Calculated properties

compound & space group & case & method & result \\
\hline
Bi$_2$Ge$_2$Te$_5$ & P3m1 & - & r2SCAN+rVV10 & cell volume per atom 31.2 A^3/atom \\
Be$_2$GaAlO$_5$ & C2 & - & r2SCAN meta-GGA & theoretical density 4.32 g/cm³; energy relative to competing phases 154 meV atom⁻¹; crystal binding energy relative to isolated atoms 5.81 eV atom⁻¹ \\
MgPd3H & Pm-3m & element: H & r2SCAN meta-GGA & avg. E$_{bind}$ of H in the lattice 0.40 eV atom⁻¹; volume expansion on H insertion, relative to the empty host 4.5 %; energy above competing phases after complete H removal 8 meV atom⁻¹; magnitude of the volume change on inserting all its H 4.5 %; average H binding energy 0.40 eV \\
NiRhO$_3$ & R3c & - & r2SCAN meta-GGA & maximum local moment m$_{max}$ 1.17 Bohr magnetons; saturation magnetization 0.24 T; absolute spin polarisation at the Fermi level 100 %; energy advantage of parallel spin alignment over the best alternative arrangement 51 meV per magnetic atom \\
Re$_2$BeSi$_3$ & I4/mmm & - & r2SCAN meta-GGA & G 207 GPa; Young's modulus E 486 GPa \\
Ta$_4$CoRu$_2$Os & I4/mmm & - & r2SCAN meta-GGA & cell volume per atom 15.6 A^3/atom \\
Ag3Au5S4 & P1 & - & r2SCAN with spin-orbit coupling & E$_g$ (r2SCAN+SOC) 1.10 eV \\
Gd$_2$RhAl$_3$ & P6$_3$/mmc & - & DFT (PBE) & maximum local moment m$_{max}$ 7.09 Bohr magnetons; saturation magnetization 1.44 T; absolute spin polarisation at the Fermi level 45 %; energy advantage of parallel spin alignment over the best alternative arrangement 9 meV per magnetic atom \\